Formula, System, Method, Remark, ΔBE(Ga 2p) relative to the Ga mean in the defect-free film [eV]
InGaZnO4 with an amorphous structure, "Ga atom (with a share of the trapped electrons; neighbours O at 1.85, 1.93 and 1.97 Å; nearest metal Zn at 2.42 Å; 1.53 Å from the defect) at an O vacancy (charge 0; the missing O was bonded to 1 Ga and 3 Zn; nearest metals Ga at 1.5 Å, Zn at 1.5 Å, Zn at 2.6 Å, Zn at 2.7 Å and Ga at 3.6 Å)", r2SCAN ΔSCF, not checked against measurements; a learned potential made the glass, -0.26